Calculations on CaRu2B6 (Immm) with r2SCAN yield an occupation n_4d per Ru atom of 7.1, a centre of gravity of the occupied Ru 4d states with respect to the Fermi energy of -3.78 eV, an occupation n_2p per B atom of 2.5 and a centre of gravity of the occupied B 2p states with respect to the Fermi energy of -5.06 eV. Calculations on orthorhombic FeMnO3 (No. 73) with r²SCAN+U yield an occupation n_3d per Mn atom of 4.9, a VBM-referenced center of mass of the occupied Mn 3d partial DOS of -3.56 eV, an occupation n_3d per Fe atom of 5.6, a VBM-referenced center of mass of the occupied Fe 3d partial DOS of -6.21 eV, an occupation n_2p per O atom of 5.1 and a VBM-referenced center of mass of the occupied O 2p partial DOS of -3.51 eV. With r²SCAN+rVV10, we obtain for C19H12ClN5O2S (P-1) an occupation n_2p per N atom of 3.3, a VBM-referenced center of mass of the occupied N 2p partial DOS of -4.44 eV, an occupation n_3p per S atom of 3.7, a VBM-referenced center of mass of the occupied S 3p partial DOS of -4.08 eV, an occupation n_3p per Cl atom of 5.0 and a VBM-referenced center of mass of the occupied Cl 3p partial DOS of -3.80 eV. Calculations on monoclinic Br2CoF2K2 (No. 12) with r²SCAN+U yield an occupation n_3p per K atom of 6.0, a VBM-referenced center of mass of the occupied K 3p partial DOS of -11.58 eV, an occupation n_3d per Co atom of 7.2, a VBM-referenced center of mass of the occupied Co 3d partial DOS of -2.62 eV, an occupation n_4p per Br atom of 5.7 and a VBM-referenced center of mass of the occupied Br 4p partial DOS of -1.34 eV. Calculations on monoclinic ordered Au2In0.5Ga0.5Bi (No. 10) with r2SCAN yield an occupation n_6p per Bi atom of 3.1 and a centre of gravity of the occupied Bi 6p states with respect to the Fermi energy of -3.18 eV. With r2SCAN, we obtain for orthorhombic In (No. 70) an occupation n_5s per In atom of 1.3, a centre of gravity of the occupied In 5s states with respect to the Fermi energy of -4.52 eV, an occupation n_5p per In atom of 1.7 and a centre of gravity of the occupied In 5p states with respect to the Fermi energy of -3.52 eV. Calculations on hexagonal Ba3In2Sr3Zn (No. 189) with r2SCAN yield an occupation n_5p per Ba atom of 6.0, a centre of gravity of the occupied Ba 5p states with respect to the Fermi energy of -14.27 eV, an occupation n_3d per Zn atom of 10, a centre of gravity of the occupied Zn 3d states with respect to the Fermi energy of -7.20 eV, an occupation n_5s per In atom of 1.7 and a centre of gravity of the occupied In 5s states with respect to the Fermi energy of -4.92 eV. Calculations on CuPSe4 (C2/c) with r²SCAN+rVV10 yield an occupation n_3d per Cu atom of 9.5, a VBM-referenced center of mass of the occupied Cu 3d partial DOS of -2.98 eV, an occupation n_3p per P atom of 2.9, an occupation n_4p per Se atom of 4.4 and a VBM-referenced center of mass of the occupied Se 4p partial DOS of -2.43 eV. Calculations on CdReF6 (R-3) with r2SCAN yield an occupation n_4d per Cd atom of 9.9, a VBM-referenced center of mass of the occupied Cd 4d partial DOS of -7.64 eV, an occupation n_5d per Re atom of 4.3, a VBM-referenced center of mass of the occupied Re 5d partial DOS of -3.35 eV, an occupation n_2p per F atom of 5.6 and a VBM-referenced center of mass of the occupied F 2p partial DOS of -5.17 eV. With r2SCAN, we obtain for tetragonal As2Ni7Zn (No. 139) an occupation n_3d per Ni atom of 8.9, a centre of gravity of the occupied Ni 3d states with respect to the Fermi energy of -1.90 eV, an occupation n_3d per Zn atom of 10, a centre of gravity of the occupied Zn 3d states with respect to the Fermi energy of -7.03 eV, an occupation n_4s per As atom of 1.6 and a centre of gravity of the occupied As 4s states with respect to the Fermi energy of -12.73 eV. With r2SCAN, we obtain for Tl2Mg2Mo3O12 (P213) an occupation n_6s per Tl atom of 1.9, a VBM-referenced center of mass of the occupied Tl 6s partial DOS of -2.63 eV, an occupation n_6p per Tl atom of 0.4, a VBM-referenced center of mass of the occupied Tl 6p partial DOS of -2.17 eV, an occupation n_4d per Mo atom of 3.4 and a VBM-referenced center of mass of the occupied Mo 4d partial DOS of -3.48 eV. Calculations on tetragonal FGe3La5 (No. 140) with r2SCAN yield an occupation n_4p per Ge atom of 2.9, a centre of gravity of the occupied Ge 4p states with respect to the Fermi energy of -1.89 eV, an occupation n_2p per F atom of 5.4 and a centre of gravity of the occupied F 2p states with respect to the Fermi energy of -8.17 eV. With r2SCAN, we obtain for hexagonal Sc6YZr (No. 187) an occupation n_4d per Y atom of 2.4, a centre of gravity of the occupied Y 4d states with respect to the Fermi energy of -1.12 eV, an occupation n_3d per Sc atom of 1.8, a centre of gravity of the occupied Sc 3d states with respect to the Fermi energy of -0.91 eV, an occupation n_4d per Zr atom of 3.2 and a centre of gravity of the occupied Zr 4d states with respect to the Fermi energy of -0.99 eV. Calculations on monoclinic Au2La3Pt4 (No. 12) with r2SCAN yield an occupation n_5d per Au atom of 9.6 and a centre of gravity of the occupied Au 5d states with respect to the Fermi energy of -4.58 eV. Calculations on orthorhombic GeNb (No. 19) with r2SCAN yield an occupation n_4d per Nb atom of 4.3, a centre of gravity of the occupied Nb 4d states with respect to the Fermi energy of -2.26 eV, an occupation n_4s per Ge atom of 1.3, a centre of gravity of the occupied Ge 4s states with respect to the Fermi energy of -9.07 eV, an occupation n_4p per Ge atom of 2.7 and a centre of gravity of the occupied Ge 4p states with respect to the Fermi energy of -3.45 eV. Calculations on cubic BiDyNi (No. 216) with r2SCAN yield an occupation n_5d per Dy atom of 2.3, a VBM-referenced center of mass of the occupied Dy 5d partial DOS of -2.55 eV, an occupation n_3d per Ni atom of 9.0, a VBM-referenced center of mass of the occupied Ni 3d partial DOS of -1.79 eV, an occupation n_6s per Bi atom of 1.6 and a VBM-referenced center of mass of the occupied Bi 6s partial DOS of -11.51 eV. With r2SCAN, we obtain for monoclinic Ge3Mn5 (No. 15) an occupation n_3d per Mn atom of 5.7, a centre of gravity of the occupied Mn 3d states with respect to the Fermi energy of -2.80 eV, an occupation n_4s per Ge atom of 1.5, a centre of gravity of the occupied Ge 4s states with respect to the Fermi energy of -9.38 eV, an occupation n_4p per Ge atom of 3.3 and a centre of gravity of the occupied Ge 4p states with respect to the Fermi energy of -3.67 eV. Calculations on Ba5Te4Se (Immm) with r²SCAN+rVV10 yield an occupation n_4p per Se atom of 5.5 and a VBM-referenced center of mass of the occupied Se 4p partial DOS of -1.15 eV. Calculations on orthorhombic AsPZr (No. 62) with r2SCAN yield an occupation n_4d per Zr atom of 3.0, an occupation n_4s per As atom of 1.6, a centre of gravity of the occupied As 4s states with respect to the Fermi energy of -11.70 eV, an occupation n_4p per As atom of 3.3, an occupation n_3p per P atom of 3.7 and a centre of gravity of the occupied P 3p states with respect to the Fermi energy of -3.29 eV. With r²SCAN+rVV10, we obtain for monoclinic C6H4LiNO3 (No. 15) an occupation n_1s per H atom of 0.7 and a VBM-referenced center of mass of the occupied H 1s partial DOS of -6.05 eV. With r2SCAN, we obtain for orthorhombic Au3LaY (No. 63) an occupation n_5d per La atom of 2.2, a centre of gravity of the occupied La 5d states with respect to the Fermi energy of -2.60 eV, an occupation n_4f per La atom of 0.2, a centre of gravity of the occupied La 4f states with respect to the Fermi energy of -2.34 eV, an occupation n_4d per Y atom of 2.1 and a centre of gravity of the occupied Y 4d states with respect to the Fermi energy of -2.56 eV. Calculations on hexagonal AlMg3Pt2Y3 (No. 189) with r2SCAN yield an occupation n_4d per Y atom of 2.2, a centre of gravity of the occupied Y 4d states with respect to the Fermi energy of -2.15 eV, an occupation n_5d per Pt atom of 9.1, a centre of gravity of the occupied Pt 5d states with respect to the Fermi energy of -3.37 eV, an occupation n_3p per Al atom of 3.3 and a centre of gravity of the occupied Al 3p states with respect to the Fermi energy of -2.10 eV. Calculations on K3Sc2PaTe6 (C2/m) with r²SCAN+rVV10 yield an occupation n_3p per K atom of 6.0, a centre of gravity of the occupied K 3p states with respect to the Fermi energy of -15.46 eV, an occupation n_3d per Sc atom of 1.7, a centre of gravity of the occupied Sc 3d states with respect to the Fermi energy of -3.10 eV, an occupation n_6d per Pa atom of 2.5 and an occupation n_5f per Pa atom of 1.9. With r²SCAN+rVV10, we obtain for HgCdS2 (R-3m) an occupation n_5d per Hg atom of 9.9, a VBM-referenced center of mass of the occupied Hg 5d partial DOS of -7.11 eV, an occupation n_4d per Cd atom of 10, a VBM-referenced center of mass of the occupied Cd 4d partial DOS of -7.74 eV, an occupation n_3p per S atom of 5.1 and a VBM-referenced center of mass of the occupied S 3p partial DOS of -2.32 eV. Calculations on Y3RhPt2GaSn2 (Amm2) with r2SCAN yield an occupation n_5p per Sn atom of 2.8 and a centre of gravity of the occupied Sn 5p states with respect to the Fermi energy of -2.98 eV. Calculations on rhombohedral Li4Pt3Si (No. 155) with r2SCAN yield an occupation n_5d per Pt atom of 9.2, a centre of gravity of the occupied Pt 5d states with respect to the Fermi energy of -3.36 eV, an occupation n_3p per Si atom of 2.9 and a centre of gravity of the occupied Si 3p states with respect to the Fermi energy of -4.73 eV. With r2SCAN, we obtain for La2MgZn4Ge3 (P-4m2) an occupation n_4s per Ge atom of 1.6, a centre of gravity of the occupied Ge 4s states with respect to the Fermi energy of -9.28 eV, an occupation n_4p per Ge atom of 3.6 and a centre of gravity of the occupied Ge 4p states with respect to the Fermi energy of -3.39 eV. With r2SCAN, we obtain for Zn2Ti2SnO7 (Cmc21) an occupation n_3d per Zn atom of 9.9, a VBM-referenced center of mass of the occupied Zn 3d partial DOS of -5.21 eV, an occupation n_3d per Ti atom of 2.1, a VBM-referenced center of mass of the occupied Ti 3d partial DOS of -3.75 eV, an occupation n_5s per Sn atom of 1.7 and a VBM-referenced center of mass of the occupied Sn 5s partial DOS of -3.70 eV. With r²SCAN+rVV10, we obtain for Rb2TlZnCl5 (I4/mcm) an occupation n_4p per Rb atom of 6.0, a VBM-referenced center of mass of the occupied Rb 4p partial DOS of -8.89 eV, an occupation n_6s per Tl atom of 2.0, a VBM-referenced center of mass of the occupied Tl 6s partial DOS of -3.16 eV, an occupation n_6p per Tl atom of 0.7 and an occupation n_3d per Zn atom of 10. With r2SCAN, we obtain for tetragonal CuIn4Pt (No. 123) an occupation n_5d per Pt atom of 9.0, a centre of gravity of the occupied Pt 5d states with respect to the Fermi energy of -3.55 eV, an occupation n_3d per Cu atom of 9.7, a centre of gravity of the occupied Cu 3d states with respect to the Fermi energy of -3.44 eV, an occupation n_5s per In atom of 1.1 and a centre of gravity of the occupied In 5s states with respect to the Fermi energy of -5.74 eV. Calculations on monoclinic BiLa6Sb5 (No. 12) with r²SCAN+rVV10 yield an occupation n_5d per La atom of 1.9, an occupation n_4f per La atom of 0.2, a centre of gravity of the occupied La 4f states with respect to the Fermi energy of -1.15 eV, an occupation n_6s per Bi atom of 1.6, a centre of gravity of the occupied Bi 6s states with respect to the Fermi energy of -10.12 eV and an occupation n_6p per Bi atom of 3.7. Calculations on cubic Cr3Pt (No. 223) with r2SCAN yield an occupation n_3d per Cr atom of 5.0, a centre of gravity of the occupied Cr 3d states with respect to the Fermi energy of -2.09 eV, an occupation n_5d per Pt atom of 8.9 and a centre of gravity of the occupied Pt 5d states with respect to the Fermi energy of -4.12 eV.